methylated a-SiO₂ slab modeling SiOCH, bearing 2.8 Si-CH₃ groups and 1.4 OH groups per nm², reaction triazole → C2H2N3* + H* (by N-H scission, opening one of the surface's Si-O bonds; triazole = 1,2,4-triazole), surface cell area 1.45 nm², p = 10 Pa / transition-state theory on ωB97M-V//r2SCAN+rVV10 (remark: r2SCAN+rVV10 missed its lab check on sticking probabilities; one patch of a glass that a learned potential made; the product can fall back, so it assumes a further step that takes 1 s; the slab may have a lower form; with estimated vibrations) / log10 of the site-normalized net reaction rate in s⁻¹ at 150 °C, with competing channels neglected: -20.5 / log10 of the site-normalized net reaction rate in s⁻¹ at 250 °C, with competing channels neglected: -19.3 / log10 of the site-normalized net reaction rate in s⁻¹ at 350 °C, with competing channels neglected: -18.4 / log10 of the site-normalized net reaction rate in s⁻¹ at 450 °C, with competing channels neglected: -17.8
bare (110) face of molybdenum, reaction MoCl5 → MoCl4* + Cl* at a full inhibitor layer of acetone (bound by acetone → C3H5O* + ½ H2; 4.6 per nm²), less one molecule per cell,, surface cell area 1.54 nm², p = 10 Pa / transition-state theory on r2SCAN+rVV10 (remark: not checked against measurements; from a constrained structure, not a true saddle; other bonds change too; the inhibitors move aside, over an unknown barrier; the product can fall back, so it assumes a further step that takes 1 s; with estimated vibrations) / log10 of the site-normalized net reaction rate in s⁻¹ at 250 °C, with competing channels neglected: -5.0 / log10 of the site-normalized net reaction rate in s⁻¹ at 400 °C, with competing channels neglected: -3.9 / log10 of the site-normalized net reaction rate in s⁻¹ at 550 °C, with competing channels neglected: -3.2
amorphous HfO2 with 6.7 F per nm², reaction BuSH → SBu* + H* (by S-H scission; BuSH = butanethiol), 1.19 nm² cell, gas at 10 Pa / transition-state theory on rev-vdW-DF2//r2SCAN+rVV10 (remark: this method missed its lab check on sticking probabilities; includes a rearrangement of the surface; one patch of a glass that a learned potential made; the product can fall back, so it assumes a further step that takes 1 s; the slab has a lower form; with estimated vibrations) / log10 of the site-normalized net reaction rate in s⁻¹ at 150 °C, with competing channels neglected: -11.6 / log10 of the site-normalized net reaction rate in s⁻¹ at 250 °C, with competing channels neglected: -12.1 / log10 of the site-normalized net reaction rate in s⁻¹ at 350 °C, with competing channels neglected: -12.4 / log10 of the site-normalized net reaction rate in s⁻¹ at 450 °C, with competing channels neglected: -12.7
bare W(110), reaction HfCp(NMe2)3 → C11H22HfN3* + H* (by C-H scission; HfCp(NMe2)3 = (cyclopentadienyl)tris(dimethylamido)hafnium) at a full inhibitor layer of ethanol (bound by EtOH → C2H5O* + ½ H2; 6.7 per nm²), less one molecule per cell,, 1.48 nm² cell, gas at 10 Pa / transition-state theory on r2SCAN+rVV10 (remark: not checked against measurements; a product has no bond to the surface, and might desorb; assumes that the H is carried off; the inhibitors move aside, over an unknown barrier; the reference layer relaxed to a lower form; with estimated vibrations) / log10 of the site-normalized net reaction rate in s⁻¹ at 150 °C, with competing channels neglected: -22.7 / log10 of the site-normalized net reaction rate in s⁻¹ at 250 °C, with competing channels neglected: -19.8 / log10 of the site-normalized net reaction rate in s⁻¹ at 350 °C, with competing channels neglected: -17.7